As on Ga's site with added H near the interface of Al2O3 on As-terminated In0.5Ga0.5As(001), d = 8.3 Å into In₀.₅Ga₀.₅As, interface 1: upper As-term. In₀.₅Ga₀.₅As(001)/Al₂O₃ | HSE06 (remark: one site in one model; shallow levels aren't counted; the passivant doesn't stay bonded at the defect) | charge state stable throughout the band gap of In₀.₅Ga₀.₅As 1 e